DFT results

crystal & case & functional & remark & electron barrier [eV] & hole barrier [eV] \\
\hline
film of orthorhombic CrB$_4$(001) on cubic GaSb(110) & - & r2SCAN+rVV10 with HSE06 band edges & this method failed a lab check: a barrier's change between two metals on one substrate & 0.45 & 0.16 \\
film of tetragonal Sn(110) on hexagonal CaTa$_4$O$_{11}$(10$\bar{1}$2) & - & r2SCAN+rVV10 with HSE06 band edges & this method failed a lab check: a barrier's change between two metals on one substrate & 0.97 & 3.99 \\
Pa-3 PdAs2(100) on F-43m GaP(100) & - & r2SCAN+rVV10 with HSE06 band edges & this method failed a lab check: a barrier's change between two metals on one substrate & 1.44 & 0.77 \\
GaSb(100)–ZrB$_2$ interface & - & r2SCAN with HSE06 band edges & this method failed a lab check: a barrier's change between two contacts on one III–V crystal; this method failed a lab check: a barrier's change between two nitrides or other such compounds on Si or Ge & 0.54 & 0.00 \\
Ni3Sn4 on 4H-SiC(000-1) & - & r2SCAN with HSE06 band edges & this method failed its lab check & 1.65 & 1.49 \\
Se-doped PdGe(001)/Ge(111) interface (Se on Ge site) & 1.2×10¹⁴ per cm² & hybrid DFT (HSE06) & an idealized interface; the same calculation in r2SCAN failed its lab check & 0.52 & 0.23 \\
H-terminated diamond(111)–YAu interface & - & r2SCAN with HSE06 band edges & this method failed its lab check & 3.96 & 1.34 \\
C_Si substitutional impurity at the CoSi$_2$(001)∥Si(001) interface, sevenfold-coordinated variant & 1.69×10¹⁴ per cm² & hybrid DFT (HSE06) & another sort of site lies lower; an idealized interface; the same calculation in r2SCAN failed its lab check & 0.72 & 0.43 \\
CoSi2 on Si(001), with segregated Zn & - & r2SCAN with HSE06 band edges & this method failed its lab check & 0.48 & 0.64 \\
C in place of Si at the interface of Sc3Si5(11-20) on Si(001) & 1.12×10¹⁴ per cm² & DFT (r2SCAN) & another sort of site lies lower; an idealized interface; this method failed its lab check & 0.13 & 0.64 \\
Nb4N5 on Si(110) & - & r2SCAN with HSE06 band edges & this method failed its lab check & 0.29 & 0.83 \\
monolayer arsenene on an In(101) electrode & - & r2SCAN+rVV10 with HSE06 band edges & this method failed a lab check: a barrier's change between two contacts, against spectra & 0.547 & 1.558 \\
film of cubic ThSe(100) on orthorhombic KAuO$_2$(010) & - & r2SCAN+rVV10 with HSE06 band edges & this method failed a lab check: a barrier's change between two metals on one substrate & 1.29 & 1.61 \\
film of cubic Nb(110) on trigonal Ge$_2$Sb$_2$Te$_5$(0001) & - & r2SCAN+rVV10 with HSE06 band edges & this method failed a lab check: a barrier's change between two metals on one substrate & -0.09 & 0.43 \\
P6/mmm YSi2(10-10) on F-43m CdS(110) & - & r2SCAN+rVV10 with HSE06 band edges & this method failed a lab check: a barrier's change between two metals on one substrate & 0.23 & 1.88 \\
GaN(000$\bar{1}$)–ZrZn$_2$ interface & - & r2SCAN with HSE06 band edges & this method failed its lab check & 0.57 & 2.58 \\